DFT results

Within r2SCAN+rVV10, the (110) surface plane of CeSb₂ (cerium diantimonide) (space group Cmce) (CeSb₂-terminated, with CeSb₂ beneath) is found to have an average surface stress (f_xx + f_yy)/2 (positive in tension) of 0.5 N/m.
the Ruddlesden-Popper Cu₂K₃F₇ (101) surface (terminated by a half-occupied layer of K, with F, K and F beneath) was studied in r2SCAN, where its average surface stress (f_xx + f_yy)/2 (positive in tension) equals 0.5 N/m.
Within r2SCAN, the Fe₆ScGe₄ (011̄2) surface (space group R3̄m) (Ge-terminated, with 2 Fe beneath) is found to have an average surface stress (f_xx + f_yy)/2 (positive in tension) of 2.0 N/m.
the ilmenite-type MnCoO₃ (0001) surface (Co-terminated, with 3 O beneath) was studied in r2SCAN+U, where its average surface stress (f_xx + f_yy)/2 (positive in tension) equals -1.1 N/m.
Within r2SCAN, the Zr₂CN (100) surface (space group P4/mmm) (terminated by a half-occupied layer of ZrC, with ZrN beneath) is found to have an average surface stress (f_xx + f_yy)/2 (positive in tension) of 0.9 N/m.
Within r2SCAN, the (110) surface of VRh (space group Cmmm) (ending in Rh over V) is found to have an average surface stress (f_xx + f_yy)/2 (positive in tension) of 0.7 N/m.
the Sn₃Ba (0001) surface (space group P6₃/mmc) (Sn3Ba-terminated, with Sn3Ba beneath) was studied in r2SCAN, where its average surface stress (f_xx + f_yy)/2 (positive in tension) equals 0.3 N/m.
Within r2SCAN+rVV10, the LuTlSe₂ (011̄2) surface (space group R3̄m) (Se-terminated, with TlLu beneath) is found to have an average surface stress (f_xx + f_yy)/2 (positive in tension) of 0.2 N/m.